Relaxed structures from a DFT study of a neutral Al atom on Si's site in clean Si(001)-2×1, with its top layer of Ge

They can include metastable forms and reference structures, such as a clean host or a free molecule. Learned potentials proposed many of the starting structures, and made any amorphous part.

A slab (AlGe16H32Si207, net moment 0.8 μB), relaxed in r2SCAN+rVV10 with the first 64 atoms held:
256
Lattice="15.3748 0 0 0 15.3748 0 0 0 32.5" pbc="T T F"
H 1.133 1.922 6
H 2.711 1.922 6
H 4.977 1.922 6
H 6.554 1.922 6
H 8.82 1.922 6
H 10.398 1.922 6
H 12.664 1.922 6
H 14.242 1.922 6
H 1.133 5.766 6
H 2.711 5.766 6
H 4.977 5.766 6
H 6.554 5.766 6
H 8.82 5.766 6
H 10.398 5.766 6
H 12.664 5.766 6
H 14.242 5.766 6
H 1.133 9.609 6
H 2.711 9.609 6
H 4.977 9.609 6
H 6.554 9.609 6
H 8.82 9.609 6
H 10.398 9.609 6
H 12.664 9.609 6
H 14.242 9.609 6
H 1.133 13.453 6
H 2.711 13.453 6
H 4.977 13.453 6
H 6.554 13.453 6
H 8.82 13.453 6
H 10.398 13.453 6
H 12.664 13.453 6
H 14.242 13.453 6
Si 0 1.922 6.968
Si 3.844 1.922 6.968
Si 7.687 1.922 6.968
Si 11.531 1.922 6.968
Si 0 5.766 6.968
Si 3.844 5.766 6.968
Si 7.687 5.766 6.968
Si 11.531 5.766 6.968
Si 0 9.609 6.968
Si 3.844 9.609 6.968
Si 7.687 9.609 6.968
Si 11.531 9.609 6.968
Si 0 13.453 6.968
Si 3.844 13.453 6.968
Si 7.687 13.453 6.968
Si 11.531 13.453 6.968
Si 0 0 8.327
Si 3.844 0 8.327
Si 7.687 0 8.327
Si 11.531 0 8.327
Si 0 3.844 8.327
Si 3.844 3.844 8.327
Si 7.687 3.844 8.327
Si 11.531 3.844 8.327
Si 0 7.687 8.327
Si 3.844 7.687 8.327
Si 7.687 7.687 8.327
Si 11.531 7.687 8.327
Si 0 11.531 8.327
Si 3.844 11.531 8.327
Si 7.687 11.531 8.327
Si 11.531 11.531 8.327
Si 5.766 0 9.688
Si 9.609 0 9.683
Si 1.922 3.843 9.683
Si 5.765 3.844 9.689
Si 9.609 3.844 9.683
Si 13.454 3.843 9.687
Si 1.922 7.687 9.682
Si 5.766 7.686 9.689
Si 9.61 7.687 9.683
Si 13.454 7.687 9.687
Si 1.921 11.533 9.68
Si 5.766 11.53 9.688
Si 9.609 11.531 9.683
Si 13.454 11.533 9.685
Si 1.921 15.373 9.681
Si 13.454 15.372 9.685
Si 1.918 1.919 11.035
Si 5.766 1.922 11.049
Si 9.608 1.922 11.04
Si 13.456 1.917 11.042
Si 1.922 5.765 11.04
Si 9.608 5.765 11.04
Si 13.452 5.765 11.049
Si 1.917 9.612 11.033
Si 5.765 9.609 11.049
Si 9.607 9.609 11.039
Si 13.456 9.613 11.042
Si 1.92 13.453 11.039
Si 5.764 13.453 11.049
Si 9.606 13.453 11.039
Si 13.45 13.453 11.049
Si 5.766 5.765 11.05
Si 0.005 1.919 12.403
Si 3.834 1.916 12.397
Si 7.692 1.925 12.408
Si 11.531 1.915 12.394
Si 0.006 5.763 12.405
Si 3.839 5.765 12.406
Si 7.693 5.764 12.407
Si 11.526 5.764 12.404
Si 0.005 9.608 12.402
Si 3.832 9.615 12.394
Si 7.692 9.603 12.407
Si 11.532 9.615 12.393
Si 0.004 13.451 12.403
Si 3.836 13.453 12.403
Si 7.691 13.452 12.405
Si 11.522 13.452 12.404
Si 11.53 3.832 13.75
Si 11.522 7.699 13.748
Si 3.827 0 13.762
Si 7.689 0.001 13.764
Si 11.513 0 13.762
Si 0.011 3.84 13.762
Si 3.831 3.835 13.756
Si 7.7 3.847 13.771
Si 0.003 7.686 13.763
Si 3.821 7.698 13.751
Si 7.692 7.683 13.77
Si 0.009 11.529 13.762
Si 3.834 11.531 13.761
Si 7.696 11.529 13.763
Si 11.521 11.53 13.761
Si 0.002 15.372 13.763
Si 5.757 0.001 15.105
Si 9.6 0.002 15.144
Si 1.925 3.84 15.142
Si 5.759 3.845 15.1
Si 9.63 3.844 15.132
Si 13.456 3.841 15.101
Si 1.916 7.682 15.142
Si 5.746 7.686 15.093
Si 9.623 7.683 15.13
Si 13.446 7.682 15.101
Si 1.922 11.527 15.141
Si 5.765 11.528 15.103
Si 9.609 11.525 15.143
Si 13.453 11.528 15.101
Si 1.913 15.371 15.141
Si 13.443 15.371 15.102
Si 5.707 5.772 16.426
Si 1.916 1.918 16.509
Si 5.761 1.925 16.456
Si 9.597 1.927 16.51
Si 13.445 1.92 16.452
Si 1.906 5.761 16.514
Si 9.655 5.767 16.479
Si 13.464 5.761 16.457
Si 1.916 9.605 16.508
Si 5.76 9.606 16.452
Si 9.6 9.601 16.506
Si 13.446 9.605 16.45
Si 1.916 13.449 16.509
Si 13.447 13.449 16.453
Si 5.76 13.452 16.453
Si 9.602 13.451 16.506
Si 3.866 1.917 17.84
Si 11.55 1.916 17.837
Si 15.338 1.917 17.837
Si 3.853 5.759 17.833
Si 11.573 5.758 17.824
Si 15.344 5.756 17.842
Si 3.868 9.601 17.839
Si 7.651 9.623 17.847
Si 11.552 9.601 17.835
Si 15.339 9.602 17.837
Si 3.866 13.449 17.84
Si 7.653 13.448 17.841
Si 11.552 13.448 17.838
Si 15.34 13.445 17.841
Si 7.65 1.902 17.853
Al 7.667 5.753 17.853
Si 3.861 3.838 19.2
Si 7.589 3.781 19.244
Si 11.535 3.84 19.196
Si 15.296 3.833 19.203
Si 3.902 7.681 19.199
Si 11.586 7.679 19.192
Si 15.341 7.681 19.197
Si 7.643 7.752 19.24
Si 3.859 11.525 19.195
Si 7.608 11.539 19.198
Si 11.547 11.523 19.193
Si 15.299 11.521 19.199
Si 3.902 15.371 19.201
Si 7.652 15.36 19.197
Si 11.589 15.371 19.196
Si 15.341 15.37 19.196
Si 1.889 3.833 20.464
Si 9.565 3.815 20.473
Si 1.938 7.684 20.462
Si 9.628 7.696 20.468
Si 1.889 11.523 20.463
Si 9.576 11.525 20.459
Si 1.936 15.371 20.463
Si 9.625 15.373 20.46
Si 13.408 3.829 20.643
Si 13.468 7.677 20.641
Si 5.725 11.521 20.649
Si 13.415 11.519 20.643
Si 13.47 15.366 20.644
Si 5.718 3.806 20.671
Si 5.776 7.694 20.663
Si 5.781 15.365 20.652
Si 1.913 1.914 21.813
Si 9.615 1.903 21.83
Si 1.91 5.76 21.799
Si 9.591 5.76 21.791
Si 1.912 9.604 21.809
Si 9.608 9.618 21.824
Si 1.908 13.447 21.8
Si 9.6 13.451 21.794
Si 13.439 1.908 22.041
Si 5.751 5.753 22.036
Si 13.438 5.753 22.032
Si 13.444 9.596 22.036
Si 5.748 13.444 22.043
Si 13.439 13.441 22.031
Si 5.737 1.898 22.068
Si 5.735 9.609 22.057
Si 3.744 1.756 23.335
Si 11.457 1.752 23.332
Si 0.063 2.043 23.306
Si 7.751 2.034 23.316
Si 0.064 5.63 23.298
Si 7.753 5.623 23.299
Si 3.751 5.87 23.302
Si 11.435 5.863 23.29
Si 3.746 9.466 23.328
Si 11.462 9.452 23.328
Si 0.065 9.731 23.305
Si 7.748 9.726 23.305
Si 0.062 13.318 23.297
Si 7.757 13.311 23.294
Si 3.744 13.559 23.308
Si 11.439 13.553 23.291
Ge 2.887 3.819 24.12
Ge 10.584 3.81 24.114
Ge 0.923 7.678 24.116
Ge 8.613 7.673 24.111
Ge 2.872 11.514 24.128
Ge 10.592 11.497 24.118
Ge 0.916 15.364 24.123
Ge 8.62 15.36 24.123
Ge 0.507 3.838 24.912
Ge 8.207 3.835 24.916
Ge 10.994 7.649 24.914
Ge 3.299 7.66 24.924
Ge 0.492 11.528 24.918
Ge 8.206 11.522 24.911
Ge 3.286 15.339 24.938
Ge 11.002 15.326 24.934

A slab (AlGe16H32Si207), relaxed in r2SCAN+rVV10 with the first 64 atoms held:
256
Lattice="15.3748 0 0 0 15.3748 0 0 0 32.5" pbc="T T F"
H 1.133 1.922 6
H 2.711 1.922 6
H 4.977 1.922 6
H 6.554 1.922 6
H 8.82 1.922 6
H 10.398 1.922 6
H 12.664 1.922 6
H 14.242 1.922 6
H 1.133 5.766 6
H 2.711 5.766 6
H 4.977 5.766 6
H 6.554 5.766 6
H 8.82 5.766 6
H 10.398 5.766 6
H 12.664 5.766 6
H 14.242 5.766 6
H 1.133 9.609 6
H 2.711 9.609 6
H 4.977 9.609 6
H 6.554 9.609 6
H 8.82 9.609 6
H 10.398 9.609 6
H 12.664 9.609 6
H 14.242 9.609 6
H 1.133 13.453 6
H 2.711 13.453 6
H 4.977 13.453 6
H 6.554 13.453 6
H 8.82 13.453 6
H 10.398 13.453 6
H 12.664 13.453 6
H 14.242 13.453 6
Si 0 1.922 6.968
Si 3.844 1.922 6.968
Si 7.687 1.922 6.968
Si 11.531 1.922 6.968
Si 0 5.766 6.968
Si 3.844 5.766 6.968
Si 7.687 5.766 6.968
Si 11.531 5.766 6.968
Si 0 9.609 6.968
Si 3.844 9.609 6.968
Si 7.687 9.609 6.968
Si 11.531 9.609 6.968
Si 0 13.453 6.968
Si 3.844 13.453 6.968
Si 7.687 13.453 6.968
Si 11.531 13.453 6.968
Si 0 0 8.327
Si 3.844 0 8.327
Si 7.687 0 8.327
Si 11.531 0 8.327
Si 0 3.844 8.327
Si 3.844 3.844 8.327
Si 7.687 3.844 8.327
Si 11.531 3.844 8.327
Si 0 7.687 8.327
Si 3.844 7.687 8.327
Si 7.687 7.687 8.327
Si 11.531 7.687 8.327
Si 0 11.531 8.327
Si 3.844 11.531 8.327
Si 7.687 11.531 8.327
Si 11.531 11.531 8.327
Si 1.922 0.001 9.683
Si 5.765 0.002 9.689
Si 13.453 -0.001 9.689
Si 1.922 3.846 9.684
Si 5.759 3.841 9.681
Si 9.616 3.837 9.675
Si 13.452 3.845 9.689
Si 1.922 7.688 9.684
Si 5.766 7.689 9.692
Si 9.608 7.686 9.687
Si 13.452 7.687 9.69
Si 1.922 11.53 9.683
Si 5.758 11.538 9.68
Si 9.615 11.534 9.677
Si 13.452 11.528 9.689
Si 9.61 15.373 9.684
Si 1.923 1.923 11.04
Si 9.609 1.921 11.042
Si 13.453 1.922 11.049
Si 9.607 5.75 11.032
Si 1.926 5.767 11.044
Si 5.769 5.754 11.044
Si 1.924 9.61 11.043
Si 5.767 9.626 11.04
Si 9.606 9.62 11.035
Si 1.923 13.453 11.04
Si 9.608 13.451 11.042
Si 5.768 1.924 11.052
Si 13.45 5.765 11.054
Si 13.448 9.608 11.054
Si 5.767 13.454 11.051
Si 13.453 13.451 11.05
Si 0.007 1.922 12.404
Si 3.84 1.925 12.405
Si 7.695 1.909 12.41
Si 11.526 1.922 12.405
Si 7.695 5.717 12.374
Si 0.007 5.767 12.405
Si 3.844 5.772 12.407
Si 11.52 5.77 12.407
Si 0.005 9.607 12.405
Si 3.843 9.607 12.406
Si 11.518 9.603 12.409
Si 7.688 9.656 12.375
Si 0.006 13.452 12.405
Si 3.839 13.454 12.405
Si 7.693 13.464 12.411
Si 11.525 13.451 12.406
Si 0.007 0 13.764
Si 3.832 0.002 13.764
Si 7.695 -0.001 13.767
Si 11.519 -0.001 13.764
Si 0.015 3.844 13.764
Si 3.841 3.848 13.764
Si 7.703 3.831 13.753
Si 11.525 3.846 13.764
Si 0.006 7.687 13.768
Si 3.814 7.69 13.78
Al 7.699 7.687 13.775
Si 11.532 7.686 13.782
Si 0.013 11.529 13.764
Si 3.84 11.53 13.764
Si 7.701 11.542 13.753
Si 11.524 11.528 13.765
Si 1.919 0.001 15.143
Si 5.762 0.001 15.106
Si 9.607 -0.002 15.146
Si 13.449 0 15.104
Si 1.929 3.845 15.142
Si 9.613 3.848 15.143
Si 13.459 3.844 15.103
Si 5.775 3.85 15.102
Si 1.905 7.689 15.142
Si 5.707 7.69 15.139
Si 13.46 7.687 15.103
Si 1.927 11.531 15.142
Si 5.773 11.527 15.103
Si 9.611 11.523 15.142
Si 13.457 11.53 15.104
Si 9.658 7.684 15.185
Si 1.924 1.923 16.51
Si 5.767 1.927 16.452
Si 9.613 1.924 16.508
Si 13.454 1.922 16.454
Si 1.925 5.766 16.511
Si 5.753 5.767 16.465
Si 9.633 5.763 16.525
Si 13.456 5.765 16.457
Si 1.924 9.61 16.512
Si 5.751 9.61 16.466
Si 9.631 9.608 16.524
Si 13.454 9.609 16.457
Si 9.612 13.447 16.507
Si 1.923 13.453 16.509
Si 5.766 13.45 16.452
Si 13.455 13.452 16.454
Si 3.875 1.92 17.841
Si 7.662 1.924 17.838
Si 11.562 1.92 17.843
Si 15.348 1.923 17.841
Si 7.663 5.766 17.832
Si 15.35 5.763 17.842
Si 7.662 9.607 17.833
Si 15.347 9.613 17.842
Si 7.661 13.449 17.838
Si 3.873 13.453 17.842
Si 11.562 13.453 17.842
Si 15.348 13.453 17.841
Si 3.868 5.754 17.853
Si 11.572 5.751 17.857
Si 3.868 9.621 17.855
Si 11.569 9.621 17.857
Si 3.912 -0.001 19.2
Si 7.664 -0.001 19.193
Si 11.601 -0.001 19.201
Si 15.351 0.002 19.199
Si 3.865 3.835 19.209
Si 7.624 3.848 19.196
Si 11.568 3.835 19.212
Si 15.31 3.843 19.204
Si 3.914 7.686 19.199
Si 7.666 7.686 19.193
Si 11.603 7.686 19.201
Si 15.353 7.689 19.198
Si 3.864 11.538 19.21
Si 7.624 11.527 19.197
Si 11.568 11.539 19.211
Si 15.31 11.534 19.204
Si 1.948 0.001 20.465
Si 9.634 0 20.461
Si 1.896 3.838 20.472
Si 9.588 3.845 20.463
Si 1.949 7.689 20.463
Si 9.636 7.686 20.46
Si 1.895 11.536 20.473
Si 9.588 11.533 20.463
Si 5.743 3.841 20.647
Si 5.798 7.685 20.644
Si 13.484 7.688 20.649
Si 5.742 11.529 20.647
Si 5.797 15.372 20.645
Si 13.484 0.001 20.651
Si 13.434 3.839 20.659
Si 13.433 11.538 20.659
Si 1.922 1.918 21.814
Si 9.612 1.922 21.799
Si 1.924 5.766 21.803
Si 9.613 5.767 21.806
Si 1.924 9.61 21.808
Si 9.613 9.609 21.799
Si 1.921 13.458 21.81
Si 9.612 13.455 21.806
Si 5.77 1.918 22.037
Si 13.459 1.919 22.048
Si 5.769 5.763 22.038
Si 13.457 5.767 22.044
Si 5.77 9.605 22.036
Si 13.457 9.611 22.042
Si 5.77 13.45 22.039
Si 13.459 13.459 22.05
Si 3.774 1.786 23.308
Si 11.453 1.799 23.303
Si 7.771 2.04 23.301
Si 0.081 2.05 23.319
Si 0.083 5.641 23.308
Si 7.766 5.628 23.309
Si 3.769 5.888 23.303
Si 11.457 5.902 23.311
Si 3.773 9.473 23.307
Si 11.454 9.486 23.303
Si 0.08 9.74 23.311
Si 7.771 9.727 23.299
Si 0.083 13.331 23.316
Si 7.766 13.315 23.31
Si 3.77 13.575 23.304
Si 11.456 13.588 23.31
Ge 0.949 0.003 24.13
Ge 2.909 3.837 24.115
Ge 10.594 3.851 24.117
Ge 0.945 7.691 24.12
Ge 8.629 7.677 24.119
Ge 2.91 11.524 24.116
Ge 10.594 11.536 24.116
Ge 8.63 15.365 24.117
Ge 11.008 0.008 24.92
Ge 0.533 3.849 24.921
Ge 8.215 3.832 24.916
Ge 3.325 7.68 24.918
Ge 11.008 7.695 24.92
Ge 0.533 11.532 24.921
Ge 8.216 11.518 24.915
Ge 3.332 15.368 24.921
